DFT results

Within PET-MAD-S 1.6 (machine-learned potential), AuCuGe₂ (P-3m1, trigonal) is found to have an atomic volume of 17.3 A^3/atom.